Computed values

silicon-I, substitutional platinum (Pt_{Si}), net magnetization 1 μB (q = +1), 0 μB (q = 0) / HISS (remark: the spin is unsure; other motions may carry the capture; the carrier changes its orbital on the way; such barriers missed their lab check, and real ones can be far lower) / Marcus barrier for electron capture in charge state +1: 0.84 eV
monoclinic hafnium dioxide [P21/c, no. 14], palladium-for-hafnium substitution (Pd_{Hf}), overall spin moment 1 μB when the defect charge is -1, 0 μB when it is -2, metastable arrangement when it is -1 / DD-r2SCAN (remark: a lower electronic state was found; the carrier changes its orbital on the way; the host also self-traps holes; such barriers missed their lab check, and real ones can be far lower) / nonradiative hole capture barrier in the Marcus approximation, charge state -2 before capture: 0.19 eV
germanium-I, vacancy–fluorine defect pair (V_{Ge}–F_{i}), net magnetization 1 μB (q = 0), 2 μB (q = -1) / r2SCAN meta-GGA (remark: the spin is unsure; other motions may carry the capture; depends on the cell's size; such barriers missed their lab check, and real ones can be far lower) / nonradiative hole capture barrier in the Marcus approximation, charge state -1 before capture: 0.09 eV
wurtzite gallium(III) nitride [P63mc, no. 186], rhodium-for-gallium substitution (Rh_{Ga}), net magnetization 0 μB (q = +2), 1 μB (q = +1) / HSE06 hybrid DFT (remark: such barriers missed their lab check, and real ones can be far lower) / Marcus barrier for electron capture in charge state +2: 1.21 eV / height of the crossing point above the initial-state minimum in the configuration coordinate diagram, hole capture at q = +1: 0.04 eV / nonradiative hole capture barrier in the Marcus approximation, charge state +1 before capture: 0.03 eV
β-silicon nitride, interstitial nitrogen (N_{i}), overall spin moment 1 μB when the defect charge is -2, 0 μB when it is -3, metastable arrangement when it is -2 / r2SCAN meta-GGA (remark: one charge is never the lowest (negative U); an unsure charge correction; from an extrapolated curve; such barriers missed their lab check, and real ones can be far lower) / nonradiative hole capture barrier in the Marcus approximation, charge state -3 before capture: 0.19 eV
monoclinic gallia, silver-for-gallium substitution (Ag_{Ga}), Ga site, CN = 6 (O), d_avg = 2.00 Å, M = 1 μB (q = -1), 0 μB (q = -2) / HISS (remark: the host also self-traps holes; such barriers missed their lab check, and real ones can be far lower) / nonradiative hole capture barrier in the Marcus approximation, charge state -2 before capture: 1.22 eV
α-quartz SiO2 [P3221], B on Si's site next to interstitial H, net spin 1 μB at charge +1 and 0 μB at charge 0 / DD-r2SCAN (remark: one vibration describes it poorly; the carrier changes its orbital on the way; such barriers missed their lab check, and real ones can be far lower) / nonradiative hole capture barrier in the Marcus approximation, charge state 0 before capture: 0.01 eV
4H-silicon carbide, silver-for-silicon substitution (Ag_{Si}), at a hexagonal (h) Si lattice site, total spin moment 2 μB in the -1 charge state and 1 μB in the -2 charge state / r2SCAN meta-GGA (remark: the spin is unsure; such barriers missed their lab check, and real ones can be far lower) / Marcus barrier for electron capture in charge state -1: 0.45 eV / nonradiative hole capture barrier in the Marcus approximation, charge state -2 before capture: 2.22 eV
InGaZnO4 [P2/m], P on O's site, with its cations ordered, on the O site with 3 In + 1 Zn neighbours at a mean 2.12 Å, net spin 1 μB at charge +4 and 0 μB at charge +3 / DD-r2SCAN (remark: it has rearranged away from the named sites; one charge is never the lowest (negative U); an unsure charge correction; one vibration describes it poorly; such barriers missed their lab check, and real ones can be far lower) / Marcus barrier for electron capture in charge state +4: 0.02 eV / height of the crossing point above the initial-state minimum in the configuration coordinate diagram, hole capture at q = +3: 0.52 eV / nonradiative hole capture barrier in the Marcus approximation, charge state +3 before capture: 0.36 eV